1. HF adsorbed on amorphous Si3N4 with 4.3 F and 4.3 NH per nm², coverage 0.86 per nm², intact: r²SCAN+rVV10 (remark: one small patch, and a learned potential made the glass; the surface is metastable, as it has a lower form) q_ads (Bader, net) -0.07 e, ΔE_vac on adsorption 0.38 eV
2. anatase TiO2:Zn (1 Zn replacing Ti, 1 O vacancy, 8-formula-unit cell), space group Cm, lowest-energy configuration sampled, fully relaxed at zero pressure: r²SCAN+rVV10 (remark: not checked against measurements) O weight at the valence band maximum (VBM) 0.88, Zn weight at the valence band maximum (VBM) 0.08, Ti weight at the valence band maximum (VBM) 0.05, Ti-projected weight of the conduction band edge 0.97
3. reaction Rh(EtCp)* + O* → Rh* + cyclo[C(CH2CH3)(O)CHCHCHCH]* on Rh(211): optB88-vdW//rev-vdW-DF2 (remark: this method puts whole depositions too far uphill) reaction energy at infinite separation of the adsorbed species 1.09 eV
4. Si-terminated fluorite CoSi2(111) / one sheet of h-BN / Si-terminated fluorite CoSi2(111) junction, listed from the bottom up, matched at 4:9:4 surface cells, close-packed rows parallel, the two leads twinned, taking the sheet's zigzag rows: r²SCAN+rVV10 (remark: an idealized interface) interlayer spacing (between the h-BN and the upper CoSi2) 3.35 Å, shortest B-Si distance (between the h-BN and the upper CoSi2) 3.41 Å, shortest N-Si distance (between the h-BN and the upper CoSi2) 3.36 Å